First-principles data

tetragonal In2CuPSe2 (space group I-4m2) was studied in PET-OMat-S (machine-learned potential), where its formation enthalpy equals -0.37 eV/atom. monoclinic ordered SnS0.25Se0.25Te0.5 (space group Pm) was studied in rVV10, where its formation enthalpy equals -0.39 eV/atom. Within DFT-r2SCAN, monoclinic Cd2ZnPt6Rh3 (space group C2/m) is found to have a formation enthalpy of -0.24 eV/atom. Within AM05, HfZrPt4Ni2 (space group I4/mmm) is found to have a formation enthalpy of -0.92 eV/atom. Within PET-OMat-S (machine-learned potential), Ti2BTe (space group R-3m) is found to have a formation enthalpy of -0.56 eV/atom. Within DFT-r2SCAN, monoclinic HgLiCl3 (space group C2/m) (remark: doubtful: it includes the strain energy of another functional's geometry) is found to have a formation enthalpy of -1.25 eV/atom. Within vdW-DF2, monoclinic Mn6Se4TeS (space group Cm) (remark: doubtful: it includes the strain energy of another functional's geometry) is found to have a formation enthalpy of -0.39 eV/atom. Within DFT-PBEsol, tetragonal Ga7As6P (space group I-4m2) is found to have a formation enthalpy of -0.32 eV/atom. Within OFR2, hexagonal ordered TiPdIn0.5Ga0.5 (space group P-6m2) (remark: doubtful: it includes the strain energy of another functional's geometry) is found to have a formation enthalpy of -0.53 eV/atom. tetragonal Zr2CuSb3 (space group P-4m2) was studied in LAK, where its formation enthalpy equals -0.42 eV/atom. Within vdW-DF, Sc3PtNi2 (space group P4/mmm) is found to have a formation enthalpy of -0.78 eV/atom. Within GAM, orthorhombic Zn2Ag2Cu2Y (space group Imm2) is found to have a formation enthalpy of -0.06 eV/atom. Within PET-OMAD-S (machine-learned potential), wurtsalt ZnZrN2 (space group P3m1) is found to have a formation enthalpy of -1.06 eV/atom. TaAu4 (space group I4/m) was studied in DFT-r2SCAN, where its formation enthalpy equals 0.02 eV/atom. rhombohedral Ag2LaMg (space group R-3m) was studied in DFT-HSE06, where its formation enthalpy equals -0.30 eV/atom. rhombohedral Zn5HgCdSe7 (space group R3m) was studied in DFT-r2SCAN, where its formation enthalpy equals -0.73 eV/atom. Within DFT-PBEsol, Y4Te3 (space group R-3m) is found to have a formation enthalpy of -1.15 eV/atom. Ba2CuZnGa2 (space group P-6m2) was studied in TM (remark: doubtful: it includes the strain energy of another functional's geometry), where its formation enthalpy equals -0.18 eV/atom. AlScO3 perovskite was studied in N12, where its formation enthalpy equals -3.25 eV/atom. Ta3CN2 (space group Amm2) was studied in DFT-r2SCAN, where its formation enthalpy equals -1.04 eV/atom. Within DFT-HSE06, orthorhombic AuRu2Sc3 (space group Cmmm) (remark: doubtful: it includes the strain energy of another functional's geometry) is found to have a formation enthalpy of -0.84 eV/atom. Within WC, Hg2SiSe4 (space group I-4) (remark: doubtful: it includes the strain energy of another functional's geometry) is found to have a formation enthalpy of -0.31 eV/atom. Within vdW-DF2, Li2SnF6 (space group P-31m) is found to have a formation enthalpy of -2.97 eV/atom. tetragonal AuNbZr2 (space group P4/mmm) was studied in SCAN, where its formation enthalpy equals -0.41 eV/atom. Within DFT (LDA), Ba2AgP (space group R3m) is found to have a formation enthalpy of -0.62 eV/atom. trigonal ZnIr3Sc2 (space group P-3m1) was studied in rev-vdW-DF2 (remark: doubtful: it includes the strain energy of another functional's geometry), where its formation enthalpy equals -0.74 eV/atom. rhombohedral LaRbK2I6 (space group R3) was studied in DFT-PBEsol, where its formation enthalpy equals -1.66 eV/atom. Within DFT-r2SCAN, monoclinic Al3In3As2N3Sb (space group Cm) is found to have a formation enthalpy of -0.31 eV/atom. Within optB88-vdW, tetragonal HgAg2GeTe4 (space group I-4) is found to have a formation enthalpy of -0.05 eV/atom. CoNi5 (space group P-6m2) was studied in revTPSS (remark: doubtful: it includes the strain energy of another functional's geometry), where its formation enthalpy equals 0.02 eV/atom. Cd3Ag3Al2 (space group P-62m) was studied in DFT (LDA) (remark: doubtful: it includes the strain energy of another functional's geometry), where its formation enthalpy equals 0.07 eV/atom. tetragonal ordered K0.5Li0.5BO2 (space group I-4) was studied in SevenNet-0 (machine-learned potential), where its formation enthalpy equals -2.12 eV/atom.